Simulation summary

When ⅔ NC + ⅓ H on Si(111) at +1% strain is calculated with VASP (HSE06), the ionization potential is 7.89 eV.
When Si(111) terminated with 2/3 H and 1/3 I under −1.6% strain is calculated with our DFT code (r²SCAN), the ionization potential is 4.99 eV and the EA is 4.39 eV.